DFT results

With PBEsol, we obtain for ordered Sn₀.₀₆₂₅Ge₀.₈₇₅Si₀.₀₆₂₅ (P3m1) an elastic stiffness c33 of 141.2 GPa, an elastic stiffness c44 of 37.47 GPa, a Poisson's ratio (Voigt–Reuss–Hill average) of 0.231 and a H_V (empirical estimate) of 6.446 GPa. Calculations on a rubidium dopant on a cesium site (site 2 of 3) in ordered Cs₁.₅K₀.₅S (P4̄m2) (1 in 12) with HSE06 (remark: doubtful: it includes the strain energy of another functional's geometry) yield an energy of substitution of -0.01 eV. With HSE06, we obtain for a ruthenium dopant on a silicon site in Co₃Si (P6₃/mmc) (1 in 6) an average DOS within approximately ±0.4 eV of the Fermi level of 0.553 states/eV per atom. Calculations on Y2Sc2Cu4O4Te3Se (I4mm) with PBEsol yield a formation energy per atom of -1.83 eV atom⁻¹.